Computed values

orthorhombic MnAlSi (space group #62) | r2SCAN (remark: doubtful) | harmonic mean of the directional hole effective masses: 1.141 mₑ
YInCl6 (space group C2/c) | LDA (remark: doubtful) | harmonic mean of the directional hole effective masses: 1.951 mₑ
beta-lead(II) oxide, at 1 GPa | r2SCAN+D3(BJ) (remark: doubtful) | harmonic mean of the directional hole effective masses: 2.117 mₑ
monoclinic C$_{7}$H$_{5}$BrO$_{2}$ (space group #4) | r2SCAN+D3(BJ) (remark: doubtful) | harmonic mean of the directional hole effective masses: 2.445 mₑ
karrooite (magnesium dititanate), [010]–[100] shear strain: +1.8% | GFN1-xTB (tight binding) | harmonic mean of the directional hole effective masses: 0.766 mₑ | total energy per atom referenced to zero strain: 0.647 meV per atom | stress in shear: 1.157 GPa
orthorhombic C$_{3}$Se$_{2}$ (space group #64), lattice fixed to that of C$_{3}$S$_{2}$ | r2SCAN+D3(BJ) | harmonic mean of the directional hole effective masses: 0.523 mₑ
monoclinic Ga$_{2}$STe$_{2}$ (space group #12), [001]–[010] shear strain: +3.6% | rev-vdW-DF2 | harmonic mean of the directional hole effective masses: 0.356 mₑ | total energy per atom referenced to zero strain: 0.882 meV per atom | stress in shear: 0.250 GPa
monoclinic C$_{14}$H$_{24}$Si$_{2}$ (space group #12), at 2 GPa | AK13 (remark: doubtful) | harmonic mean of the directional hole effective masses: 3.862 mₑ
trigonal thallium nitrite (space group #152), (0001) plane strained biaxially by +2.4%, remaining dimensions unchanged | SG4 (remark: doubtful) | harmonic mean of the directional hole effective masses: 1.798 mₑ
monoclinic LiIn$_{2}$GaI$_{4}$ (space group #10) | GAM | harmonic mean of the directional hole effective masses: 0.387 mₑ
hexagonal Cs$_{4}$K$_{2}$SbP (space group #187), -1% uniaxial strain parallel to [0001] | PBEsol (remark: doubtful: the gap is so narrow that the bands may be inverted) | harmonic mean of the directional hole effective masses: 1.292 mₑ
In5GaP5Sb (space group Pmm2) | r2SCAN (remark: doubtful) | harmonic mean of the directional hole effective masses: 0.150 mₑ
tetragonal Hf$_{4}$Pt$_{4}$TlInSb$_{2}$ (space group #82) | r2SCAN+rVV10 | harmonic mean of the directional hole effective masses: 0.389 mₑ
AsCl5 (space group C2/m), at 1.5 GPa | TASK (remark: doubtful) | harmonic mean of the directional hole effective masses: 1.373 mₑ
rhombohedral Zn$_{2}$Ga$_{3}$AlO$_{8}$ (space group #166), [1-100]–[0001] shear strain: +5.4% | PBEsol (remark: doubtful) | harmonic mean of the directional hole effective masses: 1.407 mₑ
CsInTe2 (space group Ama2) | PBEsol | harmonic mean of the directional hole effective masses: 0.423 mₑ
cubic CaMgYTaO$_{6}$ (space group #216) | r2SCAN | harmonic mean of the directional hole effective masses: 1.119 mₑ
trigonal CsKZn$_{2}$As$_{2}$ (space group #164) | PBEsol | harmonic mean of the directional hole effective masses: 0.080 mₑ | isotropic shear modulus μ (Hill approximation): 23.40 GPa | Hill Young's modulus E$_{H}$: 57.06 GPa | C$_{11}$: 96.41 GPa | C$_{12}$: 28.73 GPa
trigonal potassium hexafluoroplatinate(IV) (space group #164) | SCAN (remark: doubtful) | harmonic mean of the directional hole effective masses: 4.420 mₑ
tetragonal B$_{4}$NPAs$_{2}$ (space group #115) | r2SCAN | harmonic mean of the directional hole effective masses: 0.272 mₑ | optical transition energy (median): 6.678 eV
monoclinic Ba$_{2}$GeSe$_{4}$ (space group #11), (100) in-plane biaxial strain of +2% | PBEsol | harmonic mean of the directional hole effective masses: 0.390 mₑ | total energy per atom referenced to zero strain: 3.132 meV per atom | half-trace of the in-plane stress tensor (compression negative): 0.850 GPa
tetragonal aluminum vanadate (space group #141) | r2SCAN | harmonic mean of the directional hole effective masses: 1.416 mₑ | optical transition energy (median): 6.104 eV
cubic krypton (space group #225), at 2 GPa | rSCAN (remark: doubtful) | harmonic mean of the directional hole effective masses: 1.465 mₑ
orthorhombic bismuth sulfide (space group #56), (001) in-plane biaxial strain of +2.4% | PBEsol (remark: doubtful) | harmonic mean of the directional hole effective masses: 0.733 mₑ